Crystal & System & Functional & Remark & log_10 k(300 °C) for barrier crossing by the adsorbed reactant (k in s⁻¹) & log_10 k(400 °C) for barrier crossing by the adsorbed reactant (k in s⁻¹) \\
\hline
hydroxylated α-cristobalite SiO$_{2}$(101) (single silanols, 4.9 OH/nm²) & reaction O-Si(SiCl3)Cl2* + H2O2 → O-Si(SiCl3)Cl(OOH)* + HCl (co-reactant's ligand exchange; following O-H* + Si2Cl6 → O-Si(SiCl3)Cl2* + HCl; the grafted Si is bonded to one O of the surface; SiCl3 = trichlorosilyl), cell area 1.63 nm² & transition-state theory on rev-vdW-DF2//r2SCAN+rVV10 & r2SCAN+rVV10 missed its lab check on barriers & 5.2 & 6.2 \\